Task: estimate the r2SCAN meta-GGA result for Si: silicon with 2 Sb added and 1 Si removed, in charge state +1, structure 626d1d.
Answer: energy difference ΔE with respect to the starting configuration 0.20 eV